Simulation summary

- hydroxylated monoclinic HfO2(-111), with 2.3 terminal OH and 2.3 bridging OH per nm², Cl atom (in Cl3Ge; bonded to Ge, and to Hf of the surface; one of 2 alike) of reacted GeCl4 (split into Cl3Ge (on Hf and O) and Cl (on Hf)), coverage 0.76 per nm²: PBEsol ΔSCF on r2SCAN+rVV10 geometries (remark: its lab check passed, but had no case like this; other products may be lower) binding energy E$_b$ of the chlorine 2p3/2 level with respect to the vacuum level of the surface without adsorbates (calibrated to one measured line) 203.77 eV
- a single Ag adatom at a B step (with a triangular microfacet) of Ru(0001): r2SCAN+rVV10 (remark: the slab's magnetism may be an artefact) ΔE(terrace → step foot) -0.426 eV
- isolated Ta adatom on W(100): transition-state theory on r2SCAN+rVV10 (remark: this method missed its lab check on barriers; the slab's magnetism may be an artefact) site-to-site jump frequency per path along the easiest direction at 25 °C 7.4e-17 s⁻¹, site-to-site jump frequency per path along the easiest direction at 100 °C 4.1e-11 s⁻¹, site-to-site jump frequency per path along the easiest direction at 250 °C 0.00014 s⁻¹, site-to-site jump frequency per path along the easiest direction at 400 °C 0.62 s⁻¹
- Br-modified (100) Si (2×1 reconstruction, starting termination of one H per dimer atom, 6.8 Br-for-H substitutions per nm²), recoil ejection of SiBr from the surface, 16.44 eV center-of-mass recoil of SiBr along the outward normal, with its Si atom 2.10 Å below the highest atom and 3 Si-Si bonds to the substrate, cell area 1.18 nm², T = 0 K, one trajectory: r2SCAN molecular dynamics E$_k$ of SiBr normal to the surface (t = 82.05 fs) 7.22 eV, E$_k$ of SiBr normal to the surface (t = 96.02 fs) 6.76 eV, E$_k$ of SiBr normal to the surface (t = 110.94 fs) 6.51 eV, E$_k$ of SiBr normal to the surface (t = 123.7 fs) 6.42 eV, E$_k$ of SiBr normal to the surface (t = 139.19 fs) 6.37 eV
- hydrogen-terminated (100) surface of Si$_{0.5}$Ge$_{0.5}$ (2×1 reconstruction, one H per dimer atom), reaction Si-H* + Sn(NMe2)4 → Si-Sn(NMe2)3* + HNMe2 (ligand exchange on a hydrogen-ended surface), periodic surface cell, 1.22 nm²: ωB97M-V//r2SCAN+rVV10 (remark: not checked against measurements; includes a rearrangement after desorption; one random arrangement of the alloy; the saddle may be that of another motion) overall energy barrier including desorption (largest rise from any state to a later one) 0.76 eV
- ordered PbZr$_{0.5}$Ti$_{0.5}$O$_3$ [R3m, #160], Ag-on-Pb substitution, site 3a, first coordination shell 9 × O, average site–O distance 2.77 Å: r2SCAN meta-GGA (remark: the spin is unsure) unpaired-electron count n$_{unp}$ at a net charge of +1 0.0, unpaired-electron count n$_{unp}$ at a net charge of 0 1, unpaired-electron count n$_{unp}$ at a net charge of -1 0.0
- ligand redistribution WCl$_5$(g) + GeH$_4$(g) → WHCl$_4$(g) + GeH$_3$Cl(g): ωB97M-V//ωB97X-D3(BJ) Eckart tunneling coefficient of the highest-lying transition state at 100 °C 1, Eckart tunneling coefficient of the highest-lying transition state at 200 °C 1, Eckart tunneling coefficient of the highest-lying transition state at 300 °C 1, Eckart tunneling coefficient of the highest-lying transition state at 400 °C 1
- gaseous Pt(NH2)(acac), name: (acetylacetonato)(amido)platinum: ωB97M-V//ωB97X-D3(BJ) energy change on structural relaxation of the cation after vertical ionization -0.48 eV, E(anion//anion) − E(anion//neutral) -0.72 eV
- wurtzite AlN, H–Mg complex (H$_{\mathrm{i}}$–Mg$_{\mathrm{Al}}$), charge +1, spin 1/2, about Cs symmetry, nucleus: Al with 4 N at 1.89 Å, 2.9 Å from the atom with the most spin: HSE06 hybrid DFT quadrupole coupling constant C$_Q$(²⁷Al) 0.99 MHz, η$_{EFG}$ 0.42, spin density integrated over the atom's Voronoi cell -0.004 electrons, s-orbital spin population in the atom's PAW sphere 0.001 electrons, integrated p spin density inside the atomic PAW sphere -0.001 electrons, integrated d spin density inside the atomic PAW sphere -0.001 electrons
- (101) surface of α-cristobalite SiO$_2$ with 4.9 Q³ silanols per nm², reaction O-B(NMe2)2* + H2O → O-B(NMe2)(OH)* + HNMe2 (co-reactant's ligand exchange; following O-H* + B(NMe2)3 → O-B(NMe2)2* + HNMe2; the grafted B is bonded to one O of the surface), slab area 1.63 nm² per cell: r2SCAN+rVV10 equilibrium length of the product's newly created B-O bond 1.40 Å, equilibrium length of the product's newly created H-O bond 0.97 Å
- Ti$_3$AlC–monoclinic HfO$_2$–Ti$_3$AlC junction with all three layers (001)-oriented, C atom (bonded to 6 Ti at 2.03 to 2.16 Å; 4.1 Å from the defect's centre; 2.0 Å into the electrode from the electrode's outer plane) at N on C's site (2.1 Å into the electrode from the electrode's outer plane) in a stack: PBEsol ΔSCF on r2SCAN geometries (remark: atoms' shifts narrowly missed their lab check; one small model of the interface; the stack's own moments are left out) C 1s binding energy shift with respect to the same atom without the defect 0.02 eV, initial-state contribution to the C 1s core-level shift relative to the same atom without the defect 0.02 eV, core-hole screening contribution to the C 1s shift with respect to the same atom in the absence of the defect 0.00 eV
- aqueous cleavage of the Ti-N bond of Ti(OH)3-NHTi(OH)3 (a cluster model of the oxidised surface of a nitride of Ti) by water (helped by NH3), hydrolytic pathway, 1 M etchant, 3 added explicit waters: ωB97M-V/SMD//B3LYP-D4 (remark: this method missed its lab check; the metal has fewer neighbors than in many solids, so may react far more easily than its film; the metal may hold too few waters; ωB97M-V's barriers on metals are below measured ones; forms with a further bridge, which can be much lower, were left out) in vacuo electronic energy contribution to the free energy of activation at 25 °C 22.0 kJ/mol, continuum solvation contribution to ΔG‡ at 25 °C 11.9 kJ/mol, contribution of the zero-point energy change to the free energy of activation at 25 °C -14.5 kJ/mol, thermal enthalpy term in the activation free energy at 25 °C 2.5 kJ/mol, −TΔ‡S (25 °C) -5.7 kJ/mol